{"compound": "polar orthorhombic (Pca21) ZrO2", "system": "(001) film at -2% biaxial strain", "method": "r2SCAN+rVV10", "Born effective charge Z* of Zr (average) [e]": 5.38, "Born effective charge Z* of O (average) [e]": -2.69}
{"compound": "P42/nmc-phase HfO2 with 50% Zr on the cation sublattice, dopants filling neighbouring cation planes one by one, the planes normal to the c axis of the polar phase", "system": "supercell of Hf16Zr16O64, σij = 0 for all components", "method": "r2SCAN+rVV10", "Born effective charge Z* of Zr (average) [e]": 5.39, "Born effective charge Z* of Hf (average) [e]": 5.34, "Born effective charge Z* of O (average) [e]": -2.68}